## Ge3La2Pt2 (space group P21/m), Ga_{Ge} (3-fold site), substituted fraction x = 1/12
HSE06 results
density of states within about 0.4 eV of the Fermi energy: 0.306 states/eV per atom

## CoFeGaV (space group F-43m), Ge_{Ga}, Ge doping level: 25%
r2SCAN results
remark: doubtful
density of states within about 0.4 eV of the Fermi energy: 0.673 states/eV per atom
spin polarisation in the vicinity of the Fermi level: 28.73 %
total spin magnetic moment of the cell: 5.325 Bohr magnetons
largest atomic spin magnetic moment: 1.258 Bohr magnetons

## La2PPt2Sb (space group P3m1)
r2SCAN results
average volume per atom: 23.5 Å3/atom

## tetragonal strontium hafnium oxide (space group I4/mcm), Ag_{Sr}, substituted fraction x = 1/6
PBEsol0 results
calculated maximum gap around the Fermi energy: 4.900 eV
calculated electronic gap between occupied and empty levels: 0.000 eV
expt.: undoped SrHfO3 (cubic perovskite, Pm-3m): band gap 6.1 eV

## Al2IrMg4Pt (space group P-6m2), (11-20) surface, slab thickness = 10.8 Å
r2SCAN results
density of states within about 0.2 eV of the Fermi energy: 0.507 states/eV per atom

## CRu3Zr (space group Pm-3m), Ta_{Zr}, substituted fraction x = 1/8
PBEsol results
substitutional energy: 0.86 eV

## IrPt3 (space group P4/nmm), (100) surface, 6.9 Å film
HSEsol results
calculated bandgap energy: 0.00 eV

## PtRh8, slab cut parallel to the (110) plane, ~11 Å thick ({100} of the parent cubic lattice)
optB88-vdW results
density of states within about 0.2 eV of the Fermi energy: 1.464 states/eV per atom

## ordered GaAs0.5Sb0.5 (space group Pmn21), (100) surface, slab thickness = 6.2 Å
PET-MAD-S 1.6+D3(BJ) (machine-learned potential) results
surface energy σ: 0.76 J/m2

## Cu4MnPd4 (space group I4/mmm), (110) surface, slab thickness = 11.1 Å
PBEsol+DMFT results
largest long-lived d-shell local moment in the paramagnetic state: 3.914 Bohr magnetons
max. instantaneous d moment: 4.012 Bohr magnetons

## HfNbO8Ti2 (space group Pmm2)
PBEsol+DMFT results
largest long-lived d-shell local moment in the paramagnetic state: 0.122 Bohr magnetons
max. instantaneous d moment: 1.390 Bohr magnetons

## BaCu2In (space group R-3m)
r2SCAN results
unit cell dimension a: 4.518 Å
cell parameter along the c axis: 17.06 Å
mass density: 6.263 g/cc
mean NN distance: 2.765 Å
closest atom–atom distance: 2.629 Å